DFT results

Calculations on Sr₂Ca (I4/mmm) with OFR2 yield a mean Fermi velocity of 3.013 10⁵ m/s.
Calculations on BaSi₆N₈O (Imm2) (at 3 GPa) with r2SCAN yield a volume of 11.7 Å³ per atom.